DFT results

[r2SCAN+rVV10] MgYPd5P2 (space group P4/mmm, no. 123), Co replacing Pd (Co_Pd) (14-fold site), 1 in 20: density of states within about 0.4 eV of the Fermi energy = 0.289 states/eV per atom, electron spin polarization in an energy window around E_F = -2.78 %, total magnetization of the cell = 1.746 μB, largest single-site spin moment (m_max) = 1.986 μB
[r²SCAN] ScZn2Ga (space group P4/mmm), In substituting for Ga, 1 in 8: length of lattice vector a = 4.029 Å, length of lattice vector c = 4.108 Å, average nearest-neighbor distance at the 12-coordinate dopant site = 2.917 Å, per-atom volume change ΔV/V_0 = 1.462 %
[rev-vdW-DF2] TaCuGe2 (space group P4/nmm, no. 129): density of states within about 0.4 eV of the Fermi energy = 0.267 states/eV per atom
[r²SCAN] AgCd2InSe4 (space group I-42m), Hg substituting for Ag, 1 in 4: substitution energy E_sub = 0.79 eV
[PET-OMAD-S (machine-learned potential)] In8GaSn6 (space group R-3, no. 148): c44 = 6.12 GPa, Voigt-Reuss-Hill Poisson ratio ν_VRH = 0.439, v_L (polycrystal) = 2.646 km/s, shear sound speed (polycrystalline) = 0.874 km/s, elastic-constant Debye temperature T_D = 100.3 K
[MACE-MPA-0 (machine-learned potential)] VCr5 (space group Cmmm), (100) surface, 12.0 Å film: surface energy γ = 3.02 J/m²
[r2SCAN+SOC] AgNO3 (001) (space group P2_12_12, no. 18), 10.2 Å film: valence band maximum below the vacuum level = 6.75 eV
[r²SCAN] IrPd (space group Fddd, no. 70): compression modulus = 283 GPa
[GGA-PBEsol] KO3I (010) (space group P2_1/m, no. 11), 6.4 Å film: surface energy γ = 0.20 J/m²
[r2SCAN+rVV10] WMo2Co2 (space group I4mm, no. 107): density of states within about 0.2 eV of the Fermi energy = 0.524 states/eV per atom, electron spin polarization in an energy window around E_F = -43.61 %, largest single-site spin moment (m_max) = 1.303 μB
[HISS] chalcostibite CuSbS2, Mn replacing Sb (Mn_Sb), 1 in 8: calculated largest eigenvalue gap in the neighborhood of the Fermi level = 1.603 eV, calculated HOMO-LUMO gap = 0.000 eV, total magnetization of the cell = 4 μB, largest single-site spin moment (m_max) = 4.414 μB; vs measured: CuSbS2 (Pnma): optical gap = 1.5 eV (surface oxidised to antimony oxide, optical measurements)
[GGA-PBEsol] TiMo3S8 (space group Pmm2, no. 25), neutral O at an interstitial site (O_i), 24-atom cell, from the pure elements (remark: doubtful: it includes the strain energy of another functional's geometry): ΔE_f = -0.66 eV
[DFT-LDA] PtGaAl4 (110) (space group I4_1/amd, no. 141), 10.5 Å film: work function φ = 4.65 eV
[GGA-PBEsol] CaNi2In2 (100) (space group I4/mmm, no. 139), 8.6 Å film: density of states within about 0.2 eV of the Fermi energy = 0.671 states/eV per atom
[GGA-PBEsol] Ru2PtGa3, (010) slab, about 13 Å thick ({110} on the underlying cubic axes), with Fe for the outermost Ru: average nearest-neighbour interatomic distance = 2.564 Å, thickness t measured between outermost atomic centres = 10.87 Å, separation between a replacement atom and the closest atom in the rest of the thin film = 2.504 Å
[GGA-PBEsol] Ru2CoCuAl2 (space group P4/mmm, no. 123): cell volume per atom = 12.4 Å3/atom
[r2SCAN+SOC] MgPbF6 (11-20) (space group R-3, no. 148), 8.0 Å film: electron affinity χ = 6.37 eV
[GGA-PBEsol] SmSF (100) (space group P4/nmm, no. 129), 7.7 Å film: average nearest-neighbour interatomic distance = 2.495 Å, height difference between the highest and lowest nuclei in the film = 7.573 Å, closest atom–atom distance = 2.250 Å
[GGA-PBEsol] TlNbOF4 (100) (space group C2, no. 5), 13.9 Å film: valence band maximum below the vacuum level = 7.99 eV
[r2SCAN+D3(BJ)] SrHfO3 (space group Pnma), Bi substituting for Hf, 1 in 8 (remark: doubtful: the moment doesn't fit the electron count, so bands are partly filled on this k-mesh): total magnetization of the cell = 0.778 μB, largest single-site spin moment (m_max) = 0.138 μB
[PET-OMat-S (machine-learned potential)] Sr2Pb (space group Pnma), (010) surface, 10.9 Å film: surface energy γ = 0.48 J/m²
[PET-OMAD-S (machine-learned potential)] ordered PbS0.8Te0.2 (space group Immm, no. 71) (remark: without LO-TO splitting): maximum zone-center phonon frequency (no LO-TO splitting) = 209 cm^-1
[MACE-MPA-0 (machine-learned potential)] Sc3CoIn2 (space group P4/mmm), neutral In vacancy, 24-atom cell, from the pure elements: ΔE_f = 1.80 eV
[r²SCAN] InGa2Al2P5 (space group I-4m2, no. 119), Cd replacing Ga (Cd_Ga), 1 in 6: substitution energy E_sub = 1.61 eV
[HSE] Zr4CO (space group Pnc2, no. 30), neutral Zr-site vacancy (V_Zr) (next to 1 C and 2 O), 24-atom cell, from the pure elements (remark: doubtful: it includes the strain energy of another functional's geometry): ΔE_f = 3.30 eV
[r²SCAN] Co3Ni5 (space group Cmmm): cell volume per atom = 10.6 Å3/atom
[vdW-DF-cx] TiVGe (space group P4/nmm, no. 129): density of states within about 0.2 eV of the Fermi energy = 0.589 states/eV per atom
[HSE12s] CrNiP (space group Pnma, no. 62) (remark: not the ground state): calculated band-gap energy = 0.00 eV
[r2SCAN+rVV10+SOC] ZrBi (001) (space group P2_13, no. 198), 5.8 Å film: density of states within about 0.4 eV of the Fermi energy = 0.550 states/eV per atom
[r²SCAN] alpha-PbBiVO5, neutral Bi-site vacancy (v_Bi), 32-atom cell: total magnetization of the cell = 1 μB, largest single-site spin moment (m_max) = 0.222 μB
[DFT-LDA] ordered In0.5Ga0.5N (space group Amm2, no. 38), neutral In on the Ga site (In_Ga) (site 1 of 2), 32-atom cell, from the pure elements (remark: doubtful: it includes the strain energy of another functional's geometry): ΔE_f = 1.11 eV
[r²SCAN] Pt5Au (space group P4/mmm, no. 123), Ni replacing Pt (Ni_Pt) (site 3 of 3), 20% Ni: density of states within about 0.4 eV of the Fermi energy = 0.981 states/eV per atom, electron spin polarization in an energy window around E_F = -24.84 %, largest single-site spin moment (m_max) = 1.064 μB